We ran DD-PBE0 on HSE06 geometries on a pair made of the O vacancy and Hf-site Zr (V_O–Zr_Hf) in monoclinic hafnium(IV) oxide (P2_1/c) (charge -1, spin 1/2, on the O site with 4 Hf at a mean 2.20 Å, about C1 symmetry, nucleus: O with 2 Hf at 2.00 to 2.08 Å and 1 Zr at 2.12 Å, 2.12 Å from the atom with the most spin) and found that its isotropic hyperfine parameter a for ¹⁷O is -0.80 MHz, its electron–nuclear dipolar coupling constant T for ¹⁷O (A∥ = A_iso + 2T) is -3.37 MHz, its ¹⁷O nuclear quadrupole coupling e²Qq/h is 0.93 MHz and its atomic spin population (Voronoi partitioning) is 0.051 electrons.